DFT results

bare Rh(111), surface Rh atom (bonded to 9 Rh, and to N of the adsorbate; 0.1 Å above the adsorbate-free surface's top heavy atom; one of 3 alike) beside the adsorbed product of the step N2H4 → NHNH2* + H* (N2H4 dissociates at a bond to H), coverage 1.01 per nm²
functional: r2SCAN ΔSCF on r2SCAN+rVV10 geometries
remark: the product may have lower forms
core-level Rh 3d5/2 binding energy (from the Fermi level, calibrated to one measured line): 307.15 eV
core-level Rh 3d5/2 binding-energy shift (relative to the substrate's own line): -0.07 eV
initial-state part of the Rh 3d5/2 shift (relative to the substrate's own line): -0.21 eV
final-state (screening) part of the Rh 3d5/2 shift (relative to the substrate's own line): 0.14 eV

non-crystalline InGaZnO₄ formed by cooling at 3 kelvin per picosecond, O atom (of a hydroxyl; neighbours In at 2.22 Å (which has 6 O), In at 2.25 Å (6 O), Zn at 2.32 Å (5 O); H at 0.976 Å; 0.98 Å from the defect) at interstitial H (charge +1; as a hydroxyl; nearest metals Zn at 2.3 Å, In at 2.7 Å, In at 2.7 Å, In at 2.8 Å and Zn at 3.0 Å)
functional: r²SCAN
remark: not checked against measurements; a learned potential made the glass; without the cell's charged background, about 0.2 eV higher per unit of positive charge; with the core hole its sign may differ
initial-state O 1s binding-energy shift (relative to its element's mean in the defect-free film): 0.53 eV
initial-state O 1s binding-energy shift (relative to the same atom without the defect): 1.04 eV

two-atom system of uncharged Sr and Cd in free space, lowest potential curve found, separated-atom asymptote set to zero
functional: scalar-relativistic ωB97M-V
remark: not checked against measurements
interaction energy (1.3 Å apart): 63.63 eV
interaction energy (1.4 Å apart): 44.22 eV
interaction energy (1.5 Å apart): 31.24 eV
interaction energy (1.6 Å apart): 22.46 eV
interaction energy (1.8 Å apart): 12.30 eV
interaction energy (2 Å apart): 7.149 eV

SiGe (F-43m) with N replacing 3.7% of the Si atoms (8.7×10²⁰ cm⁻³), non-SOC calculation, ordered alloy host at its undoped r2SCAN lattice constants, periodic neutral impurity array
functional: r²SCAN
remark: not checked against measurements
calculated mean energy of the impurity band in the gap (above the valence band edge): 0.32 eV
calculated bottom of the impurity band in the gap (above the valence band edge): -0.20 eV
calculated top of the impurity band in the gap (above the valence band edge): 0.74 eV
filling of the impurity band in the gap: 50 %
share on N of the impurity band in the gap: 15 %
share on N's neighbors of the impurity band in the gap: 35 %

gas-phase dissociation TiPhCl3 → TiPhCl2 + Cl
functional: PBE0-D3(BJ)//ωB97X-D3(BJ)
remark: not checked against measurements
bond dissociation energy at 0 K: 4.12 eV

Ca-Ti co-doped h-BN-like GaN (25% Ca, 25% Ti of cation sites), constrained to be planar, zero stress, one Ga₂₄Ca₁₂Ti₁₂N₄₈ special quasirandom structure (SQS)
functional: HSE06 on r2SCAN+rVV10 geometries
remark: not checked against measurements
energy relative to the wurtzite phase: 207.5 meV per formula unit

La-doped tetragonal (P42/nmc) ZrO₂ with La on 6.25% of cation sites and compensating vacancies on 1.56% of O sites, coherent with the (111) plane of the polar phase at +2% biaxial strain, in its own most stable orientation, one SQS supercell (Zr₃₀La₂O₆₃)
functional: r²SCAN
remark: not checked against measurements; the tetragonal cell is distorted, and is tetragonal only on average
shortest edge of the pseudocubic cell: 5.156 Å
middle edge of the pseudocubic cell: 5.179 Å
longest edge of the pseudocubic cell: 5.284 Å

w-GaN:Yb with Yb at 8.33% of cation sites, zero stress, one Ga₄₄Yb₄N₄₈ special quasirandom structure (SQS)
functional: r2SCAN+rVV10
volume per cation site: 23.43 Å³
c/a ratio: 1.614
mean internal parameter u: 0.3790